First-principles data

Formula	Case	Theory	Remark	Result
α-cristobalite SiO₂(101) slab with 4.9 single Si–OH groups per square nanometer of surface	reaction O-Sn(tBu)(NMe2)2* + NH3 → O-Sn(tBu)(NH2)(NMe2)* + HNMe2 (co-reactant's ligand exchange; following O-H* + Sn(tBu)(NMe2)3 → O-Sn(tBu)(NMe2)2* + HNMe2; the grafted Sn is bonded to one O of the surface), calculated in a cell of 1.63 square nanometers	rev-vdW-DF2//r2SCAN+rVV10	r2SCAN+rVV10 missed its lab check on barriers; a lower path may exist	activation energy from the adsorbed state 0.82 eV; energy of the activated complex with the isolated reactants taken as zero 0.18 eV; reverse activation energy relative to the adsorbed products 0.57 eV
(2×1) Si(100) with one chlorine atom chemisorbed on each atom of the surface dimers	etch step (*Si)2(*SiCl)SnCl + Cl2(g) → (*Si)2SnCl2 + *SiCl2 (Cl2 breaking the Sn-Si dimer bond; Sn in place of the reacting Si atom), computational cell spanning 1.18 nm² in the surface plane	HSE06-D3(BJ)//r2SCAN+rVV10	r2SCAN+rVV10 missed its lab check on barriers; a lower path may exist; a spin crossing wasn't calculated; a state is metallic, and so sensitive to the k-mesh; its electronic state is in doubt	activation energy from the adsorbed state 1.29 eV; transition-state energy minus the sum of the isolated reactant energies 1.05 eV; overall energy barrier (largest rise from any state to a later one) 1.29 eV
Ge(100)-(2×1), with one SH and one H on each dimer, and every SH on the same side of the row	etch step (*Ge)2(*GeH)Ge(SH) + HCl(g) → (*Ge)(*GeH)GeCl(SH) + *GeH (HCl breaking the Ge-Ge back bond), at a site where one Ge atom starts bonded to S at 2.26, Ge at 2.45, Ge at 2.46, Ge at 2.50 Å, 1.28 nm² cell	rev-vdW-DF2//r2SCAN+rVV10	r2SCAN+rVV10 missed its lab check on barriers; a lower path may exist	activation energy from the adsorbed state 1.23 eV; relative energy of the transition state, with the separated reactants as zero 0.95 eV; backward reaction barrier 0.57 eV; overall barrier (largest rise from any state to a later one) 1.23 eV